First-principles data

## single platinum adatom at an A-type step, with its square microfacet, on Rh(111)
transition-state theory on r2SCAN+rVV10 with PBEsol's prefactor results
remark: this method missed its lab check on barriers; the slab's magnetism may be an artefact
terrace diffusion hop rate per path at 25 °C: 6.2e+08 s⁻¹
terrace diffusion hop rate per path at 100 °C: 2.9e+09 s⁻¹
terrace diffusion hop rate per path at 250 °C: 1.8e+10 s⁻¹
terrace diffusion hop rate per path at 400 °C: 4.7e+10 s⁻¹